First-principles data

Within RPBE on rescaled rev-vdW-DF2 geometries, inward O diffusion at the FM Co(0001) surface (the most weakly bound atom of an adsorbed layer of 4.2 O atoms/nm² (2 per cell), with the others left on the surface, from its most stable site up to 2.15 Å deep to that 2.15 to 4.3 Å deep) (remark: not checked against measurements; a lower route may have been missed) is found to have an overall classical barrier height (ZPE excluded) of 1.38 eV.
The etch step *AlF + *O + HF(g) + HF(g) → *AlF-F + *O-H + HF(g) (HF splitting its H-F bond over AlF and O, with a second HF as the proton's relay) on amorphous Al2O3 with 7.2 F per nm² (at a site with one Al that starts bonded to F at 1.78, O at 1.80, O at 1.88, O at 1.88 and O at 1.88 Å, 1.11 nm² cell) was studied in RPBE//r2SCAN+rVV10 (remark: not checked against measurements; a better way to the gas may need less; a higher saddle may lie on the way; a lower path may exist; one patch of a glass that a learned potential made; one site of one small amorphous model; the surface is metastable, as it has a lower form), where its effective barrier (largest energy rise from an earlier to a later state along the pathway, including desorption) equals 0.67 eV.
inward diffusion of O at the Si-terminated C49-TiSi2(021) surface (axes a < c < b, the most weakly bound atom of an adsorbed layer of 4.9 O atoms/nm² (4 per cell), with the others left on the surface, from its most stable site up to 2.37 Å deep to that 2.37 to 4.73 Å deep) was studied in rev-vdW-DF2 (remark: not checked against measurements; the real surface would probably be partly covered by its own adatoms), where its overall classical barrier height (ZPE excluded) equals 1.71 eV, its barrier zero-point correction ΔZPE equals -0.01 eV and its attempt frequency at 300 °C equals 5.1e+12 s⁻¹.
The ligand transfer F* + AlCl(CH3)2 → CH3* + AlFCl(CH3), which hands CH3 to a top Zn atom (originally bonded to 4 F and 1 O) on fluorinated wurtzite ZnO(10-10) with 11.9 F/nm² (1.34 nm² cell) was studied in RPBE//r2SCAN+rVV10 (remark: r2SCAN+rVV10 missed its lab check on barriers; a higher saddle may lie on the way; a lower path may exist; a more strongly bound state lies off this path; the surface is metastable, as it has a lower form), where its overall activation energy with desorption included, taken as the largest climb from any state to a later one equals 0.93 eV.
The reaction GeH3(g) + H* → GeH4(g) (abstraction by a radical) at a surface Ge atom on H/Ge(110) (1.36 nm² cell) was studied in RPBE//r2SCAN+rVV10 (remark: r2SCAN+rVV10 missed its lab check on barriers; no saddle was found), where its overall reaction barrier, maximum energy rise from any state to a subsequent state, including product desorption equals 0.00 eV.
The ligand transfer F* + TiCl4 → Cl* + TiFCl3, which hands Cl to a top Sn atom (originally bonded to 5 O and 1 F) on fluorinated rutile SnO2(110) (9.3 F/nm²) (1.29 nm² cell) was studied in HSE06-D3(BJ)//r2SCAN+rVV10 (remark: r2SCAN+rVV10 missed its lab check on barriers; a higher saddle may lie on the way; a more strongly bound state lies off this path; sensitive to the slab's thickness), where its overall activation energy with desorption included, taken as the largest climb from any state to a later one equals 0.55 eV.
Within BEEF-vdW on rescaled rev-vdW-DF2 geometries, outward diffusive transport of O at the mixed Si–Ti termination of Ti5Si3(0001) (the most weakly bound atom of an adsorbed layer of 10.4 O atoms/nm² (5 per cell), with the others left on the surface, from its most stable site up to 2.15 Å deep to that on the surface) (remark: not checked against measurements; the saddle leads to a state with another adatom moved) is found to have an overall classical barrier height (ZPE excluded) of 2.36 eV.
The reaction O-H* + SiH3(NiPr2) → O-SiH3* + HNiPr2 (first ligand exchange) on hydroxylated bixbyite In2O3(111) (3.4 bridging OH nm⁻²) (1.78 nm² cell) was studied in r2SCAN+rVV10 (remark: this method missed its lab check on barriers; a barrierless path may exist; a lower path may exist; the path ends above the lowest product, and the step's own rise may be far lower; the saddle may be that of another motion), where its overall reaction barrier, maximum energy rise from any state to a subsequent state, including product desorption equals 1.27 eV.
The reaction O-H* + HfI4 → O-HfI3* + HI (first ligand exchange) on hydroxylated monoclinic-phase HfO2 (-111), OH site density 2.3 per nm² terminal plus 2.3 per nm² bridging (1.31 nm² cell) was studied in RPBE//r2SCAN+rVV10 (remark: r2SCAN+rVV10 missed its lab check on barriers; a higher saddle may lie on the way; a lower path may exist; other bonds change too; the path ends above the lowest product, and the step's own rise may be far lower), where its overall reaction barrier, maximum energy rise from any state to a subsequent state, including product desorption equals 0.54 eV.
inward diffusion of N at the Mo(100) surface (1.3 N atoms/nm², from its most stable site up to 2.15 Å deep to that 2.15 to 4.3 Å deep) was studied in rev-vdW-DF2 (remark: this method missed its lab check; run without spin, though it may be magnetic), where its overall classical barrier height (ZPE excluded) equals 1.55 eV, its barrier zero-point correction ΔZPE equals -0.02 eV and its attempt frequency at 300 °C equals 6.7e+12 s⁻¹.
Within HSE06-D3(BJ)//r2SCAN+rVV10 with a CCSD(T) cluster correction, the etch step (*N)2(*NH)SiH + HF(g) + HF(g) → (*N)(*NH)SiHF + *NH + HF(g) (HF breaking the Si-N back bond (to *N), with a second HF as the proton's relay) on Si-H/NH-terminated β-Si3N4(0001) at 6.0 and 6.0 nm⁻² respectively (1.50 nm² cell) (remark: r2SCAN+rVV10 missed its lab check on barriers; a better way to the gas may need less) is found to have an effective barrier (largest energy rise from an earlier to a later state along the pathway, including desorption) of 0.90 eV.
The ligand transfer F* + In(CH3)3 → CH3* + InF(CH3)2, which hands CH3 to a top Mg atom (originally bonded to 5 F) on MgF2(110) (1.58 nm² cell) was studied in r2SCAN+rVV10 (remark: this method missed its lab check on barriers; a higher saddle may lie on the way; no saddle was found; the ligand ends on another atom), where its overall activation energy with desorption included, taken as the largest climb from any state to a later one equals 2.96 eV.